formula	system	functional	remark	result
InGaZnO4 in the amorphous phase	O atom (bonded to 1 In, 1 Ga and 1 Zn; to 2 In, 1 Ga and 1 Zn without the defect; 2.34 Å from the defect) at an O vacancy (charge +2; the missing O was bonded to 1 In, 1 Ga and 2 Zn; nearest metals Zn at 2.2 Å, Zn at 2.4 Å, In at 2.4 Å, Ga at 3.0 Å and In at 3.6 Å)	LAK on r²SCAN geometries	such values missed their lab check; a learned potential made the glass; includes a lasting rearrangement of the glass	oxygen-17 quadrupolar coupling C_Q 5.67 MHz
a-InGaZnO (In:Ga:Zn = 1:3:2)	O atom (bonded to 1 In, 1 Ga and 1 Zn; 3.94 Å from the defect) at interstitial H (charge -1; as a hydroxyl; nearest metals Zn at 2.2 Å, Ga at 2.5 Å, Ga at 2.7 Å, In at 2.8 Å and Ga at 3.0 Å)	LAK on r²SCAN geometries	such values missed their lab check; a learned potential made the glass; it may ionize in a larger cell; metals trap two of the electrons, and in HSE06 such forms are almost never as stable as charge +1; includes a lasting rearrangement of the glass	oxygen-17 quadrupolar coupling C_Q 3.51 MHz
indium zinc oxide (amorphous, 5 In per 1 Zn)	O atom (bonded to 3 In; 3.08 Å from the defect) at interstitial H (charge -1; as H on metal; nearest metals In at 1.9 Å, In at 2.3 Å, Zn at 2.6 Å, Zn at 2.9 Å and In at 3.2 Å)	DFT-r2SCAN	such values missed their lab check; a learned potential made the glass; usually not the lowest form at this charge	oxygen-17 quadrupolar coupling C_Q 4.62 MHz; quadrupolar asymmetry 0.68
a-InGaZnO (In:Ga:Zn = 2:1:2)	O atom (bonded to 1 In, 1 Ga and 1 Zn; 3.26 Å from the defect) at interstitial H (charge -1; as a hydroxyl; nearest metals In at 2.6 Å, Zn at 2.7 Å, In at 2.7 Å, In at 2.7 Å and In at 2.8 Å)	DFT-r2SCAN	such values missed their lab check; a learned potential made the glass; it may ionize in a larger cell; metals trap two of the electrons, and in HSE06 such forms are almost never as stable as charge +1; includes a lasting rearrangement of the glass	oxygen-17 quadrupolar coupling C_Q -3.20 MHz; quadrupolar asymmetry 0.24